DFT results

[r2SCAN] amorphous indium gallium zinc oxide with an atomic ratio of In:Ga:Zn = 2:2:1, Ga atom (bonded to 4 O; 3.47 Å from the defect) at interstitial H (charge -1; as a hydroxyl; nearest metals Zn at 2.4 Å, In at 2.7 Å, In at 2.8 Å, Ga at 2.9 Å and In at 3.1 Å) (remark: such values missed their lab check; a learned potential made the glass; metals trap two of the electrons, and in HSE06 such forms are almost never as stable as charge +1): ⁷¹Ga C_Q = -13.7 MHz, η (EFG) = 0.58